DFT results

Compound; Case; Theory; Remark; ¹⁷O quadrupole coupling constant (C_Q) [MHz]
InGaZnO4 (amorphous, low density, 5.24 g/cm³); O atom (bonded to 2 In, 1 Ga and 1 Zn at 1.98 to 2.13 Å), sample 2, generated by quenching, no defect introduced; HSE06 on r²SCAN geometries; "such values missed their lab check; a learned potential made the glass"; -2.49